First-principles data

formula; symmetry; system; method; remark; result
Ag3Sn; I4/mmm; -; DFT (r2SCAN); -; near-Fermi-level density of states (DOS, window half-width ≈ 0.4 eV) 0.278 states/eV per atom
trigonal Cs5KSbAs; P3m1; 2 + 2 superlattice; DFT-PBEsol; -; average volume per atom 47.9 Å^3/atom
ordered InSe0.5S0.5; -; sheet; rev-vdW-DF2; doubtful; VBM depth below vacuum 6.26 eV
tetragonal YScN2; P4/mmm; 1 + 1 superlattice; evGW@r2SCAN; -; calculated VBM–CBM gap 0.91 eV
orthorhombic Ta5V5Ru2; Pmma; 2 + 2 superlattice; HISS; -; near-Fermi-level density of states (DOS, window half-width ≈ 0.4 eV) 0.591 states/eV per atom
rhombohedral TiPt2Se3S3; R3; 1 + 1 superlattice; HSE06+D3; -; "crystallographic density Dx 6.823 g/cc; mean nearest-neighbour distance 2.418 Å; cell parameter a 6.116 Å; unit-cell parameter c 17.38 Å; average distance from Se to its 3 nearest neighbors 2.517 Å; average distance from S to its 3 nearest neighbors 2.397 Å"
trigonal InAl2NAs2; P3m1; -; optB88-vdW; doubtful: it includes the strain energy of another functional's geometry; E_form -0.41 eV atom⁻¹
tetragonal ZnGa2S4 (zinc thiogallate); P-42m; -; DFT (r2SCAN); doubtful; hole eff. mass (directional harmonic avg.) 0.549 m₀
orthorhombic Ir2Rh4Al3Ga3; Pmmm; 1 + 1 superlattice; PET-OMat-S (machine-learned potential); -; "Voigt–Reuss–Hill shear modulus 74.27 GPa; Young's modulus (Voigt–Reuss–Hill average) 197.6 GPa; Poisson's ratio (Hill) 0.331; vL (polycrystal) 5.196 km s⁻¹; aggregate shear-wave velocity VS 2.614 km s⁻¹; elastic-constant Debye temperature TD 363.6 K"
tetragonal molybdenum monoboride; -; -; DFT (r2SCAN); -; near-Fermi-level density of states (DOS, window half-width ≈ 0.4 eV) 0.334 states/eV per atom
hexagonal HfZr6In; P-6m2; -; PET-OMat-S (machine-learned potential); -; "C44 30.53 GPa; Poisson's ratio (Hill) 0.342; vL (polycrystal) 4.229 km s⁻¹; aggregate shear-wave velocity VS 2.075 km s⁻¹; elastic-constant Debye temperature TD 244.0 K"
cubic Cr2Co; Fd-3m; -; RPA@r2SCAN; -; E_form 0.38 eV atom⁻¹
CrFeSiGe; P4/nmm; 1 + 1 superlattice; PBEsol+DMFT; -; "largest long-lived d-shell local moment in the paramagnetic state 0.955 μ_B; maximum equal-time d-shell moment 2.093 μ_B; quasiparticle mass renormalization 1.731"
ζ-Nb4C3; -; -; SOGGA; doubtful: it includes the strain energy of another functional's geometry; E_form -0.64 eV atom⁻¹
tetragonal MnCu2Ag2ZnAl2; P4mm; 1 + 1 superlattice; PBEsol+SOC; -; total magnetic moment per atom 0.44 μ_B/atom
rhombohedral ScNbN2; R3m; -; hybrid DFT (HSE06); -; average volume per atom 10.8 Å^3/atom
tetragonal LiCu3; I4/mmm; -; MACE-MPA-0 (machine-learned potential); -; E_form -0.04 eV atom⁻¹
triclinic Zr2Ta2Pt4SiGe3; P1; 2 + 2 superlattice; DFT-PBEsol; -; near-Fermi-level density of states (DOS, window half-width ≈ 0.4 eV) 0.483 states/eV per atom
hexagonal MgPtGa; P6_3/mmc; -; DFT (r2SCAN); -; "cell parameter a 4.369 Å; unit-cell parameter c 5.865 Å; crystallographic density Dx 9.905 g/cc; mean nearest-neighbour distance 2.654 Å; average distance from Ga to its 3 nearest neighbors 2.522 Å"
V2Cu2AlIn; P4mm; 1 + 1 superlattice; PET-OMat-S (machine-learned potential); -; "Voigt–Reuss–Hill shear modulus 60.35 GPa; Young's modulus (Voigt–Reuss–Hill average) 156.1 GPa; max. Γ phonon freq. (computed cell) 325.8 cm⁻¹; Poisson's ratio (Hill) 0.294; vL (polycrystal) 5.426 km s⁻¹; aggregate shear-wave velocity VS 2.933 km s⁻¹"
SrAg2Al; Cmcm; -; PET-OMat-S (machine-learned potential); -; elastic-constant Debye temperature TD 185.2 K
tetragonal CrHfCN; I-4m2; 1 + 1 superlattice; DFT (LDA); -; average volume per atom 10.0 Å^3/atom
tetragonal FePd2Ag; P4/mmm; -; WC; -; total magnetic moment per atom 0.88 μ_B/atom
cubic PtMg3; Pm-3m; -; DFT-PBEsol; doubtful; k at 589 nm 3.992